Calculated properties

Hf₃SnO₈ (#12) by GAM (remark: without LO-TO splitting) → highest zone-center phonon frequency 750 cm-1
ordered AlP₀.₅As₀.₃₇₅Sb₀.₁₂₅ (#156) by DFT (PBEsol) (remark: without LO-TO splitting) → highest zone-center phonon frequency 454 cm-1
MgAg₄P₂ (#136) by PET-OMAD-S (machine-learned potential) (remark: without LO-TO splitting) → highest zone-center phonon frequency 375 cm-1
Pb₃SiGe₄ (#38) by PET-MAD-S 1.6 (machine-learned potential) (remark: without LO-TO splitting) → highest zone-center phonon frequency 307 cm-1